{"formula": "Pb3STeSe", "sg": "C2/m", "xc": "DFT-LDA", "E_form [eV per atom]": -0.48}
{"formula": "rocksalt TaC", "sg": "Fm-3m", "case": "+3% uniaxial strain along [111], other dimensions held", "xc": "GGA-PBEsol", "electronic DOS in a window of about ±0.2 eV centered on the Fermi energy [states/eV per atom]": 0.320, "mean magnitude of the group velocity on the Fermi surface [10⁵ m/s]": 9.304, "energy relative to the unstrained structure [meV atom⁻¹]": 16.64, "uniaxial normal stress (compression negative) [GPa]": 16.21}